* cubic K2Cd2(SO4)3: HSE06, of the electrons alone, at long wavelengths birefringence 0.000, refractive index 1.556